First-principles data

Si(110) surface with its remaining dangling bonds terminated by H, reaction SiCl4(g) → SiCl3* + Cl* (dissociative adsorption) at two bonded surface atoms (bare Si and bare Si), slab model with a 1.25 nm² lateral cell by transition-state theory on HSE06-D3(BJ)//r2SCAN+rVV10 (remark: r2SCAN+rVV10 missed its lab check on barriers) -> log10 r (r in s⁻¹ per free site), from the gas phase at 1 Torr and 400 °C 1.9, log10 r (r in s⁻¹ per free site), from the gas phase at 1 Torr and 600 °C 1.9, log10 r (r in s⁻¹ per free site), from the gas phase at 1 Torr and 800 °C 1.8, log10 r (r in s⁻¹ per free site), from the gas phase at 1 Torr and 1000 °C 1.9, log k (base 10, s⁻¹) referenced to the adsorbed state, T = 400 °C 9.1, log k (base 10, s⁻¹) referenced to the adsorbed state, T = 600 °C 9.7
β-Si<sub>3</sub>N<sub>4</sub>(0001) with 6.0 surface NH<sub>2</sub> and 6.0 surface NH species per square nanometre, reaction N-W(NtBu)2(NMe2)* + NH3 → N-W(NtBu)2(NH2)* + HNMe2 (co-reactant's ligand exchange; following N-H* + W(NtBu)2(NMe2)2 → N-W(NtBu)2(NMe2)* + HNMe2; the grafted W is bonded to one NH of the surface), slab model with a 1.50 nm² lateral cell by transition-state theory on HSE06-D3(BJ)//r2SCAN+rVV10 (remark: r2SCAN+rVV10 missed its lab check on barriers) -> log10 r (r in s⁻¹ per free site), from the gas phase at 1 Torr and 100 °C -8.8, log10 r (r in s⁻¹ per free site), from the gas phase at 1 Torr and 200 °C -6.7, log10 r (r in s⁻¹ per free site), from the gas phase at 1 Torr and 300 °C -5.3, log10 r (r in s⁻¹ per free site), from the gas phase at 1 Torr and 400 °C -4.4, log k (base 10, s⁻¹) referenced to the adsorbed state, T = 100 °C 0.4, log k (base 10, s⁻¹) referenced to the adsorbed state, T = 200 °C 2.9
α-cristobalite SiO<sub>2</sub>(101) with 4.9 F atoms per nm², ligand transfer F* + AlCl3 → Cl* + AlFCl2, which hands Cl to a top Si atom (originally bonded to 3 O and 1 F), periodic surface cell, 1.63 nm² in area by transition-state theory on RPBE//r2SCAN+rVV10 (remark: r2SCAN+rVV10 missed its lab check on barriers; a higher saddle may lie on the way; the products lie above the transition state) -> log10 r (r in s⁻¹ per free site) from the gas phase at 1 Torr, 150 °C -11.2, log10 r (r in s⁻¹ per free site) from the gas phase at 1 Torr, 250 °C -8.9, log10 r (r in s⁻¹ per free site) from the gas phase at 1 Torr, 350 °C -7.3
H-covered Si0.5Ge0.5(001)-2×1, strained to the lattice of Si (−2.0%), reaction Ge2H6(g) + H* → GeH3* + GeH4(g) (exchange with a surface group; the molecule's Ge atom gives one of its own H atoms to the leaving group, and takes the surface's) at a surface Si atom, 2.36 nm² cell by transition-state theory on ωB97M-V//r2SCAN+rVV10 with a CCSD(T) cluster correction (remark: not checked against measurements; a lower path may exist; one random arrangement of the alloy) -> log10 r (r in s⁻¹ per free site), from the gas phase at 1 Torr and 400 °C -8.7, log10 r (r in s⁻¹ per free site), from the gas phase at 1 Torr and 600 °C -6.0, log10 r (r in s⁻¹ per free site), from the gas phase at 1 Torr and 800 °C -4.3, log10 r (r in s⁻¹ per free site), from the gas phase at 1 Torr and 1000 °C -3.1, log k (base 10, s⁻¹) referenced to the adsorbed state, T = 400 °C -1.0, log k (base 10, s⁻¹) referenced to the adsorbed state, T = 600 °C 2.3
otherwise H-passivated 4H-SiC(0001) surface with bilayer-high steps, reaction SiCl4(g) → SiCl3* + Cl* (dissociative adsorption; SiCl3 goes to the C atom and Cl to the Si atom) at an atom of a step's edge and the lower terrace's nearest (bare C and bare Si), slab model with a 2.62 nm² lateral cell by transition-state theory on rev-vdW-DF2//r2SCAN+rVV10 (remark: r2SCAN+rVV10 missed its lab check on barriers) -> log10 r (r in s⁻¹ per free site), from the gas phase at 1 Torr and 1100 °C 2.3, log10 r (r in s⁻¹ per free site), from the gas phase at 1 Torr and 1350 °C 2.2, log10 r (r in s⁻¹ per free site), from the gas phase at 1 Torr and 1600 °C 2.2
clean GaAs(001)(2×4)-β2, reaction PH3(g) → PH2* + H* (dissociative adsorption) at the two atoms of one dimer (bare As and bare As), outermost-layer dimer, 2.55 nm² slab cell by transition-state theory on ωB97M-V//r2SCAN+rVV10 (remark: r2SCAN+rVV10 missed its lab check on barriers) -> log10 r (r in s⁻¹ per free site), from the gas phase at 1 Torr and 400 °C -6.0, log10 r (r in s⁻¹ per free site), from the gas phase at 1 Torr and 550 °C -4.5, log10 r (r in s⁻¹ per free site), from the gas phase at 1 Torr and 700 °C -3.3, log k (base 10, s⁻¹) referenced to the adsorbed state, T = 400 °C -1.0, log k (base 10, s⁻¹) referenced to the adsorbed state, T = 550 °C 1.4, log k (base 10, s⁻¹) referenced to the adsorbed state, T = 700 °C 3.1